PBEsol+D4 predicts that CeP5 (#11) has a near-Fermi-level density of states (DOS, window half-width ≈ 0.4 eV) of 1.458 states/eV per atom and a largest local spin magnetic moment μ_spin of 0.000 μ_B. DFT-LDA gives TiWAlC (#164) a volume of 13.0 Å^3/atom. DFT (r2SCAN) gives Cd2Zn5S7 (#160) an effective mass of electrons of 0.18 m_e. hybrid DFT (HSE06) predicts that Ag2CdGeTe3S (#1) (P1-ordered, unlike-pair fraction 67%) has a unit cell dimension a of 6.261 Å, a length of lattice vector b of 6.327 Å, a unit-cell parameter c of 7.412 Å, a D_calc of 5.659 g/cc and a nearest-neighbor distance averaged over all atoms of 2.512 Å. HSE06+D3 predicts that C6H14N2 (#14) (ε_biax = +2.25% in the (001) plane, all other strains zero) has a calculated direct band gap of 5.816 eV and a hole eff. mass (directional harmonic avg.) of 2.292 m_e. N12 predicts that Ru7Al (#225) (strained +4.5% in shear between [110] and [001]) has a shear stress of 7.964 GPa. HSE06+D3 gives Cu3ScAl2Se6 (#5) a volume of 22.3 Å^3/atom. PET-OMat-S (machine-learned potential) predicts that ZnAl2SnN4 (P1) has a bulk modulus B0 of 156 GPa. DFT-LDA predicts that LaMnNP (P4/nmm) (-1.5% biaxial strain in the (001) plane) has a calculated energy gap of 0.00 eV. DFT (r2SCAN) predicts that NpNi2Ge2 (#139) has a near-Fermi-level density of states (DOS, window half-width ≈ 0.4 eV) of 1.083 states/eV per atom and a largest local spin magnetic moment μ_spin of 3.666 μ_B. MACE-MPA-0+D3(BJ) (machine-learned potential) predicts that ZrSe2O6 (#164) has a ΔEf of -1.80 eV per atom. In the lab, ZrSe2O6 (phase not stated) shows a formation enthalpy of -1609.5 kJ/mol (298.15 K, HF solution calorimetry). DFT (PBEsol) predicts that NaAg2GaCl6 (#146) (remark: without LO-TO splitting) has a highest phonon wavenumber at q = 0 (without LO–TO splitting) of 286 cm^-1. DFT (r2SCAN) gives Na3Ba3Sb2Bi (#189) an effective mass of electrons of 0.24 m_e. r²SCAN+D3(BJ) predicts that Te2O2SeS (#6) (-1% isotropic strain within the (001) plane) has a strong optical absorption onset E_onset at 10 μm⁻¹ of 2.489 eV, a 589 nm reflectivity of 33.42 %, a refractive index at a wavelength of 589 nm of 3.738, an extinction coefficient at 589 nm of 0.089, a refractive index at a wavelength of 193 nm of 1.177 and an extinction coefficient at 193 nm of 1.794. MGGAC gives BiAsSe3 (#160) an effective mass of electrons of 0.27 m_e. DFT (PBEsol) predicts that alpha-NbPd3 has a ΔEf of -0.47 eV per atom. BEEF-vdW predicts that Co2NiAl (#225) (+1.6% [111] uniaxial strain, lateral dimensions fixed) has a total magnetic moment per atom of 0.67 μB/atom. AM05 predicts that CaMn2O5 (#59) (+3% [001] uniaxial strain, lateral dimensions fixed) has a calculated energy gap of 0.23 eV. evGW@r²SCAN gives orthorhombic perovskite MgTiO3 (#62) a strong optical absorption onset E_onset at 10 μm⁻¹ of 5.218 eV, a 589 nm reflectivity of 13.46 %, a refractive index at a wavelength of 589 nm of 2.159, an extinction coefficient at 589 nm of 0.000, a refractive index at a wavelength of 193 nm of 2.925 and an extinction coefficient at 193 nm of 1.428. In the lab, MgTiO3 (geikielite (hexagonal), R-3) shows a refractive index of 2.19 (mean index). DFT (PBEsol) predicts that ordered Cd0.75Zn0.25S0.25Se0.75 (#156) has a C33 of 100.3 GPa, a C44 of 14.33 GPa, an isotropic Poisson ratio (VRH) of 0.365, a polycrystalline longitudinal sound velocity of 3.781 km s⁻¹, a polycrystalline transverse sound velocity of 1.744 km s⁻¹ and an elastic Debye temperature θD of 197.7 K. optB88-vdW predicts that Ba2AgAu4Sb3 (P-4m2) (+0.75% uniaxial strain along [110]) has a near-Fermi-level density of states (DOS, window half-width ≈ 0.2 eV) of 0.287 states/eV per atom. PBE0-1/3 gives FePb2TaO6 (I4/m) (remark: not the ground state) a total magnetic moment per atom of 0.50 μB/atom. WC gives Pb6Se5Te (P-3m1) a calculated energy gap of 0.36 eV. DFT-LDA gives cubic Mn3Ga (#225) (under 1.5 GPa) a volume of 11.0 Å^3/atom. rVV10 predicts that C10H10Br4N2Pt (#12) (strained +3% in shear between [001] and [010]) has an E_strain of 0.007 meV atom⁻¹ and a shear stress of 0.013 GPa. DFT (r2SCAN) predicts that ordered Zr0.5Ti0.5NiSi (#115) (using the ZrTiPt2Si2 cell parameters) has a bulk modulus B0 of 73 GPa. mBEEF gives ordered W0.25Mo0.75SSe0.5Te0.5 (#156) (P3m1-ordered, unlike-pair fraction 4%) (remark: doubtful: it includes the strain energy of another functional's geometry) a ΔEf of -0.57 eV per atom. DFT (PBEsol) gives C16H30Si2 (#2) (under 2 GPa) (remark: doubtful) an effective mass of electrons of 3.56 m_e. DFT (r2SCAN) gives Ta2MoO8 (#35) (under 15 GPa) a volume of 13.0 Å^3/atom. MGGAC predicts that Mn2PtPdNi2 (P4/mmm) (at 2 GPa) has a calculated energy gap of 0.00 eV. DFT (PBEsol) predicts that Hf2CN (#25) has a ΔEf of -1.57 eV per atom. hybrid DFT (HSE06) gives Sr2ZrTaO6 (#225) a bulk modulus B0 of 183 GPa.